Al5P2AsSb2 (space group Imm2, No. 44) / DFT-r2SCAN / formation energy: -0.48 eV per atom